{"compound": "NbAs", "space_group": "I41md", "system": "unsupported (112) film with a thickness of 1.13 nm, made, 10 atomic layers thick, different top and bottom surfaces, ordered adsorption of F (3.2 atoms/nm²) on the Nb-terminated top only, conduction along [1-10] at 300 K, resolved by projecting onto atom-centered spheres", "method": "r2SCAN", "remark": "magnetic here, unlike the bulk, perhaps spuriously; functionals differ widely on its moments; very sensitive to the Fermi level", "share of the ballistic conductance (layer 6 from the top, As) [%]": 1.2, "share of the ballistic conductance (layer 7 from the top, Nb) [%]": 14.7, "share of the ballistic conductance (layer 8 from the top, As) [%]": 1.6, "share of the ballistic conductance (layer 9 from the top, Nb) [%]": 21.6, "share of the ballistic conductance (layer 10 from the top, As) [%]": 1.5}
{"compound": "perovskite BaTiO3 with 2 Nd for Ba and 2 Al for Ti in 8 formula units", "system": "one quasi-random cell, stress-free, space group Cm, pseudocubic axes a ≤ b ≤ c", "method": "PBEsol", "remark": "not checked against measurements; includes local shifts around the defects", "mean polar displacement of Ti along a [Å]": 0.019, "mean polar displacement of Ti along b [Å]": 0.050, "mean polar displacement of Ti along c [Å]": 0.050}
{"compound": "Mg/Hf co-substituted AlN in the layered hexagonal phase, kept flat, with cation-site fractions of 16.7% and 16.7%, respectively", "system": "in-plane lattice fixed to that of wurtzite (0001) at -1% biaxial strain, one Al32Mg8Hf8N48 special quasirandom structure", "method": "r2SCAN+rVV10", "mean Bader charge of Al [e]": 2.52, "mean Bader charge of Mg [e]": 1.70, "mean Bader charge of Hf [e]": 2.31, "mean Bader charge of N [e]": -2.35}
{"compound": "orthorhombic-phase (100) Hf0.5Zr0.5O2 on top of a-SiO2", "system": "O atom (bonded to 1 Si at 1.64 Å, 1 Hf at 2.15 Å and 1 Zr at 2.21 Å; 3.0 Å from the defect's centre; 0.1 Å into the orthorhombic Hf0.5Zr0.5O2 from the interface) at an O vacancy with added F (charge +1; 0.7 Å into the orthorhombic Hf0.5Zr0.5O2 from the interface) in a stack", "method": "r2SCAN ΔSCF on HSE06 geometries", "remark": "atoms' shifts narrowly missed their lab check; one small model of the interface; the alloy is an ordered stand-in", "core-level O 1s binding-energy shift (relative to the mean line inside the orthorhombic Hf0.5Zr0.5O2 without the defect) [eV]": 0.84}
{"compound": "wurtzite AlN", "space_group": "P63mc", "system": "Sb on N's site, net spin 1 μB at charge +5 and 0 μB at charge +4, in a metastable form at charge +4", "method": "DD-r2SCAN", "remark": "one charge is never the lowest (negative U); the spin is unsure; an unsure charge correction; one vibration describes it poorly; such values missed their lab check", "Huang Rhys factor (charge +5, from the geometry of charge +4)": 50, "effective phonon energy (charge +5, along the +5/+4 configuration coordinate) [meV]": 22, "Huang Rhys factor (charge +4, from the geometry of charge +5)": 66, "effective phonon energy (charge +4, along the +5/+4 configuration coordinate) [meV]": 17, "emission width at 0 K (electron capture at charge +5) [eV]": 0.41}
{"compound": "H out-diffusion at Si-terminated Mo3Si(110)", "system": "1.5 × 10¹⁴ H atoms/cm², migration from the most favorable site 2.15–4.3 Å deep to the most favorable one no deeper than 2.15 Å", "method": "BEEF-vdW on rescaled rev-vdW-DF2 geometries", "remark": "not checked against measurements; not the effective barrier, as the route passes a lower minimum that would trap the atom", "energy of the saddle point relative to the starting site (without zero-point energy) [eV]": 0.39}
{"compound": "wurtzite AlN(0001) film sandwiched between two Al(111) electrodes under short-circuit boundary conditions", "system": "8 cation planes thick, fcc Al strained to fit the film, abrupt single-domain model, polarized from bottom to top, with one N vacancy in the layer of cation plane 7 from the bottom, one per 58 Å², neutral cell", "method": "RPBE on r2SCAN+rVV10 geometries", "remark": "not checked against measurements; an electrode reconstructed", "vacancy formation energy (relative to N2 at 0 K, uncorrected) [eV]": 4.39}
{"compound": "m-ZrO2", "system": "gallium incorporated on the zirconium sublattice adjacent to carbon incorporated on the oxygen sublattice, lowest-energy configuration for each charge state", "method": "DD-r2SCAN", "remark": "the supercell may bias an open shell's anisotropy; not checked against measurements", "slope of the formation energy with tensile biaxial strain in the (001) plane (charge +2, Fermi level at the valence band top) [meV/%]": -143, "slope of the formation energy with tensile strain under uniaxial stress along [100] (charge +2, Fermi level at the valence band top) [meV/%]": -50}
{"compound": "H/Ge(110) at a coverage of one H on every top-layer Ge atom", "system": "etch step (*Ge)(*GeH)GeI2 + HI(g) → (*Ge)GeI3 + *GeH2 (HI breaking the Ge-Ge chain bond; once the site has reacted with 1 HI), simulation box with 1.36 nm² in-plane area", "method": "rev-vdW-DF2//r2SCAN+rVV10", "remark": "r2SCAN+rVV10 missed its lab check on barriers; a higher saddle may lie on the way; a lower path may exist; other bonds change too; the saddle covers only a later part of the step; the saddle covers only part of the step", "reverse barrier [eV]": 1.77}
{"compound": "reaction Rh(C2H4)2(Cp)* → Rh(C2H4)2* + (Cp)* on Rh(211) precovered with 7.3 CO per nm²", "system": "slab area 1.78 × 10⁻¹⁴ cm² per cell", "method": "harmonic transition-state theory on optB88-vdW//rev-vdW-DF2", "remark": "the same calculation in rev-vdW-DF2 missed its lab check on clean surfaces' barriers; only an estimate, as no saddle converged; may be too fast, as any rise to the separated fragments isn't counted", "log10 of the reaction probability per collision from the gas (300 °C, if the layer doesn't block it)": 0.0}
{"compound": "Co at the coincidence interface of Mo(110) with TiN(001)", "system": "one solute atom per 0.84 nm², matched at 12:10 surface cells, rotated by 26.2°, TiN strained by -1.9% and -4.1%", "method": "r2SCAN", "remark": "this method missed its lab check; an idealized interface, with no sites tried inside the TiN; the fracture surfaces are metastable", "Rice-Wang change in the work of separation per solute atom (negative if embrittling) (solute on the Mo fracture surface) [eV]": -0.49, "change in the work of separation per area (solute on the Mo fracture surface) [J/m²]": -0.09}
{"compound": "diamond cubic Si", "space_group": "Fd-3m", "system": "substitutional selenium adjacent to substitutional platinum, lowest-energy configuration for each charge state", "method": "r2SCAN", "remark": "the spin is unsure", "relaxation volume (charge 0) [Å³]": 2.4, "slope of the formation energy with tensile biaxial strain in the (001) plane (charge 0, minimum over orientations) [meV/%]": -57, "slope of the formation energy with tensile biaxial strain in the (001) plane (charge 0, maximum over orientations) [meV/%]": 58, "slope of the formation energy with tensile strain under uniaxial stress along [110] (charge 0, minimum over orientations) [meV/%]": -60, "slope of the formation energy with tensile strain under uniaxial stress along [110] (charge 0, maximum over orientations) [meV/%]": 114}